First-principles data

r2SCAN molecular dynamics predicts that the recoil ejection of SiHO from the surface of H-terminated Si₀.₅Ge₀.₅(100)-(2×1), one H per dimer atom, with added O at 1.6 nm⁻² (whole-group outward normal kick of SiHO (shared ligands counted), surface bonds 2 Si-Ge + 1 O-Si, Si depth 1.36 Å below the highest atom, 1.22 nm² cell at 0 K) (remark: not checked against measurements) has an outward kinetic energy left to the SiHO once it has escaped (estimated after a recoil of 10.34 eV) of 0.80 eV and an outward kinetic energy left to the SiHO once it has escaped (estimated after a recoil of 10.73 eV) of 1.43 eV.